Calculated properties

Al1 F6 Mn1 Tl1 (P312, no. 149), Cl_F defect, 1 in 18 | GGA-PBEsol | substitution energy 2.13 eV
Ag2 Au1 Ca4 (R-3m, no. 166), Pt_Ag defect, 1 in 8 | r²SCAN | substitution energy -1.71 eV
In1 Nb2 (I4/mmm, no. 139), vanadium substituting for Nb, 1 in 18 | r²SCAN | substitution energy 0.28 eV
Ta5VSn2 (P-4m2), Hf substituting for V, 1 in 4 | r²SCAN | substitution energy -0.15 eV
La6CoZn2 (P-62m), Cu substituting for Zn, 1 in 6 | GGA-PBEsol | substitution energy 0.38 eV
As7 Ga6 In1 (Imm2, no. 44), Si_As defect (site 4 of 4), 1 in 14 | MACE-MPA-0 (machine-learned potential) | substitution energy 0.98 eV
Re1 Se8 W3 (Imm2, no. 44), S_Se defect (site 4 of 4), 1 in 16 | optPBE-vdW (remark: doubtful: it includes the strain energy of another functional's geometry) | substitution energy -0.67 eV
MnCN2 (manganese(II) carbodiimide) (R-3m, no. 166), Ge_N defect, 1 in 16 | r²SCAN | substitution energy 4.86 eV
C15 CePt2, Ni_Pt defect, 1 in 16 | r²SCAN (remark: doubtful: it includes the strain energy of another functional's geometry) | substitution energy 1.01 eV
Co1 Ti4 (I4/m, no. 87), Ir_Co defect, 1 in 5 | AM05 (remark: doubtful: it includes the strain energy of another functional's geometry) | substitution energy -1.33 eV
Ir3 Zn7 (P-1, no. 2), Ni_Zn defect (site 4 of 4), 1 in 21 | GGA-PBEsol | substitution energy -0.05 eV
Ga1 Pt2 Ti3 (P4/mmm, no. 123), Hg_Ga defect, 1 in 4 | LDA (remark: doubtful: it includes the strain energy of another functional's geometry) | substitution energy 0.97 eV
Ga4 Zr5 (P6_3/mcm, no. 193), Hg_Ga defect (8-fold site), 1 in 16 | GGA-PBEsol | substitution energy 1.03 eV
1T-HfTe2 (P-3m1), Br substituting for Te, 1 in 18 | r²SCAN+SOC (remark: doubtful: it includes the strain energy of another functional's geometry) | substitution energy -0.60 eV
Ge1 Ni1 Sr2 (R3m, no. 160), Al_Ge defect, 1 in 7 | BLYP (remark: doubtful: it includes the strain energy of another functional's geometry) | substitution energy 0.40 eV
ordered Sr0.375Ca0.625 (Cmmm, no. 65), Na_Ca defect (site 2 of 3), 1 in 20 | PET-OMat-S (machine-learned potential) | substitution energy 0.13 eV
BaTiO3 (barium metatitanate) (C222_1, no. 20), P_O defect (site 3 of 5), 1 in 18 | GGA-PBEsol | substitution energy 6.59 eV
At2 F1 La1 (R3m, no. 160), Cl_At defect (site 1 of 2), 1 in 14 | rVV10 | substitution energy -1.41 eV
Bi2 O4 Sr1 (C2/m, no. 12), Br_O defect (site 3 of 4), 1 in 16 | GGA-PBEsol (remark: doubtful: it includes the strain energy of another functional's geometry) | substitution energy 1.80 eV
C1 N2 V1 W2 (P-6m2, no. 187), Zr_W defect, 1 in 8 | AM05 (remark: doubtful: it includes the strain energy of another functional's geometry) | substitution energy -1.20 eV
C4 Hf2 Si1 Zr1 (P3m1, no. 156), B_Si defect, 1 in 4 | r²SCAN+D3(BJ)-ATM | substitution energy 1.96 eV
B1 N2 Ti4 (Cmcm, no. 63), As_N defect, 1 in 12 | HSE | substitution energy 5.15 eV
Sc4ZrNi2Bi (Fmmm), Sb substituting for Bi, 1 in 4 | mBEEF (remark: doubtful: it includes the strain energy of another functional's geometry) | substitution energy -0.62 eV
Cu3 K1 Se2 (C2/m, no. 12), Ni_Cu defect (9-fold site), 1 in 18 | PET-OMat-S (machine-learned potential) | substitution energy 0.44 eV
Al2PSb (Pmc21), Pb substituting for Al (site 2 of 2), 1 in 16 | MACE-MPA-0 (machine-learned potential) | substitution energy 1.28 eV
Hg3SeTe2 (Imm2), Au substituting for Hg (next to 2 Se and 2 Te), 1 in 15 | LDA (remark: doubtful: it includes the strain energy of another functional's geometry) | substitution energy 0.70 eV
In3 Ni2 (P-3m1, no. 164), Cr_Ni defect, 1 in 12 | r²SCAN | substitution energy 1.11 eV
Ba1 La1 O5 Ti2 (P4/mmm, no. 123), Hf_Ba defect, 1 in 4 | vdW-DF-cx (remark: doubtful: it includes the strain energy of another functional's geometry) | substitution energy 4.70 eV
PtAg3 (Pm-3m), Fe substituting for Pt, 1 in 8 | PET-OMat-S (machine-learned potential) | substitution energy 1.35 eV
Cu1 S4 Sr1 Ta1 (P2_1/m, no. 11), Pd_Cu defect, 1 in 4 | GGA-PBEsol | substitution energy 0.71 eV
Cs1 La1 Te2 (R3m, no. 160), S_Te defect (site 1 of 2), 1 in 14 | PET-OMat-S (machine-learned potential) | substitution energy -0.64 eV
Nb3Te4 (P63/m), Na substituting for Nb, 1 in 18 | TM (remark: doubtful: it includes the strain energy of another functional's geometry) | substitution energy 0.87 eV